Formula & System & Theory & Remark & Result \\
\hline
pristine Cu(111) & reaction Ru(EtCp)2 → Ru(EtCp)* + EtCp* (Ru(EtCp)2 = bis(ethylcyclopentadienyl)ruthenium) at a full inhibitor layer of hexanethiol (bound by HexSH → C6H13S* + ½ H2; 6.1 per nm²), less one molecule per cell,, surface cell area 1.48 nm², p = 10 Pa & transition-state theory on optB88-vdW//r2SCAN+rVV10 & not checked against measurements; from a constrained structure, not a true saddle; the final products' energy is unknown; the inhibitors move aside, over an unknown barrier; with estimated vibrations & log10(net TOF / s⁻¹) at 150 °C, without competing reactions -65.7; log10(net TOF / s⁻¹) at 250 °C, without competing reactions -53.3; log10(net TOF / s⁻¹) at 350 °C, without competing reactions -44.8 \\
methylated amorphous SiO$_{2}$ as a model for SiOCH, with 2.8 Si–CH$_{3}$ nm⁻² and 1.4 OH nm⁻² & reaction O-H* + Mo(NMe2)4 → O-Mo(NMe2)3* + HNMe2 (Mo(NMe2)4 = tetrakis(dimethylamido)molybdenum), surface cell area 1.45 nm², p = 10 Pa & transition-state theory on r2SCAN+rVV10 & this method missed its lab check on sticking probabilities; its electronic state is in doubt; one patch of a glass that a learned potential made; the slab may have a lower form & log10(net TOF / s⁻¹) at 150 °C, without competing reactions 4.2; log10(net TOF / s⁻¹) at 250 °C, without competing reactions 4.1; log10(net TOF / s⁻¹) at 350 °C, without competing reactions 3.8; log10(net TOF / s⁻¹) at 450 °C, without competing reactions 3.1 \\